According to PBEsol, Al5CoNb (P4/mmm, no. 123) has an electronic density of states near the Fermi level (within about 0.2 eV) of 0.493 states/eV per atom. At the LDA+U level, CuFeAg2P2O8 (P-4, no. 81) (uniaxial strain ε = +3% along [001]) shows a total magnetic moment per atom of 0.4 μB/atom. According to rev-vdW-DF2, ordered Hf0.25Zr0.75S1.5Se0.5 (P3m1, no. 156) has an E_f of -1.6 eV/atom. According to optB88-vdW, ordered BaI1.5Br0.5 (P-3m1, no. 164) has a hole eff. mass (directional harmonic avg.) of 0.728 m_0. At the EAM (force field) level, Ag7Cu2 (I4/mmm) shows a V/N of 16 A^3/atom. According to HSE06, MgTe (Fm-3m, no. 225) (uniaxial strain ε = +1% along [001]) has a calculated VBM–CBM gap of 1.0 eV. When unstrained MgTe (phase not stated) is measured, the band gap is 3.6 eV. According to r2SCAN, In2GaAlO6 (Cm) has a V/N of 12 A^3/atom. At the LDA level, Ir4Fe (C2/m, no. 12) shows a total magnetic moment per atom of 0.0 μB/atom. According to rVV10, NiFe3Mn4 (I4/mmm, no. 139) has a total magnetic moment per atom of 1.7 μB/atom. At the LDA level, TiRbBr3 (P6_3/mmc, no. 194) (-2.4% biaxial strain parallel to (11-20)) (remark: doubtful) shows a spin polarization ratio near the Fermi energy of 60.69 %. According to vdW-DF-C09, ordered Zn0.5Hg0.5S0.5Se0.5 (P3m1, no. 156) (-4.5% biaxial strain parallel to (10-10)) has a calculated VBM–CBM gap of 0.4 eV. According to r2SCAN, ZnNiN (P4/mmm) (remark: doubtful: the average over energy may be far from the value at the Fermi level itself, and can even change the other way) has an electronic density of states near the Fermi level (within about 0.2 eV) of 0.727 states/eV per atom.